compound & symmetry & case & functional & remark & top zone-centre optical mode [1/cm] \\
\hline
antiperovskite Ca$_3$PbO & Pm$\bar{3}$m, no. 221 & - & rSCAN & doubtful: the differences between the cells may be largely numerical noise or rounding; without LO-TO splitting & 283 \\
V2MnCoP2 & R3m & - & GGA-PBE & without LO-TO splitting & 379 \\
ZrCo$_2$ & Fd$\bar{3}$m, no. 227 & - & GGA-PBE & without LO-TO splitting & 295 \\
strontium hydride chloride (SrHCl) & P4/nmm, no. 129 & - & PBE+D3(BJ) & without LO-TO splitting & 961 \\
GeSe & - & sheet & PET-OMAD-S (machine-learned potential) & without LO-TO splitting & 246 \\
vacancy-ordered double perovskite Rb2HfCl6 & Fm-3m & - & GGA-PBE & without LO-TO splitting & 321 \\
Hf$_2$Si$_4$C$_3$Ge$_3$ & P3m1, no. 156 & - & PET-OMAD-S (machine-learned potential) & without LO-TO splitting & 709 \\
Ta2MoHg & Fm-3m & at 12 GPa & PET-OMat-S (machine-learned potential) & without LO-TO splitting & 198 \\